compound  symmetry  system  theory  remark  result
MnRh2O4  Fd-3m  neutral Rh-on-Mn antisite, 28-atom cell  LDA+U  -  total spin magnetic moment of the cell 2 Bohr magnetons; highest spin magnetic moment among all atomic sites 4.523 Bohr magnetons
Sb4S3SeTe2  -  Sb-site Sn (SnSb) (site 3 of 4) in a sheet, 1/16 substitution  PBEsol  doubtful  total spin magnetic moment of the cell 0.977 Bohr magnetons
orthorhombic iron(III) antimonate (FeSbO4)  Cmmm  neutral vacancy on the Sb sublattice (VSb), calculated in a cell of 24 atoms  rVV10  doubtful  total spin magnetic moment of the cell 0.062 Bohr magnetons; highest spin magnetic moment among all atomic sites 2.617 Bohr magnetons
rhombohedral B2Al3P4As  R3m  P-site Si (SiP) (site 2 of 4), 1/16 substitution  r2SCAN+D3(BJ)  doubtful: the moment doesn't fit the electron count, so bands are partly filled on this k-mesh  total spin magnetic moment of the cell 0.509 Bohr magnetons; highest spin magnetic moment among all atomic sites 0.031 Bohr magnetons
tetragonal cadmium(II) sulfide (CdS)  I-4m2  Cd-site Mn (MnCd), biaxial ε∥ = +2% on (001), 12.5% Mn  PBEsol+U  -  total spin magnetic moment of the cell 5 Bohr magnetons; highest spin magnetic moment among all atomic sites 4.538 Bohr magnetons
GeBi2Te4  -  neutral Ge on the Bi site (GeBi) (site 1 of 2) in a sheet, calculated in a cell of 28 atoms  LDA  doubtful  total spin magnetic moment of the cell 0.000 Bohr magnetons; highest spin magnetic moment among all atomic sites 0.000 Bohr magnetons
M'-yttrium tantalate  -  neutral vacancy on the Ta sublattice (VTa), calculated in a cell of 24 atoms  PBE  -  total spin magnetic moment of the cell 5 Bohr magnetons
tetragonal HfZrGe2O8  I-4  neutral vacancy on the Ge sublattice (VGe) (site 1 of 2), calculated in a cell of 24 atoms  PBE  -  total spin magnetic moment of the cell 4 Bohr magnetons; highest spin magnetic moment among all atomic sites 0.596 Bohr magnetons
trigonal SnSi5C6  P3m1  neutral vacancy on the Si sublattice (VSi) (site 5 of 5), calculated in a cell of 36 atoms  AM05  doubtful: the moment doesn't fit the electron count, so bands are partly filled on this k-mesh  total spin magnetic moment of the cell 1.124 Bohr magnetons; highest spin magnetic moment among all atomic sites 0.223 Bohr magnetons
Ga4Te3Se  P3m1  P substituting for Te (site 2 of 3), 1 in 12  PBE+D3(BJ)  doubtful: the moment doesn't fit the electron count, so bands are partly filled on this k-mesh  total spin magnetic moment of the cell 0.552 Bohr magnetons; highest spin magnetic moment among all atomic sites 0.030 Bohr magnetons
rhombohedral Mg2SnGeO6  R3  Ge-site Bi (BiGe), 1/4 substitution  mBJ  -  total spin magnetic moment of the cell 1 Bohr magnetons; highest spin magnetic moment among all atomic sites 0.189 Bohr magnetons
boron nitride (BN)  -  N-site O (ON) in a sheet, 1/16 substitution  PBEsol  -  total spin magnetic moment of the cell 1 Bohr magnetons; highest spin magnetic moment among all atomic sites 0.073 Bohr magnetons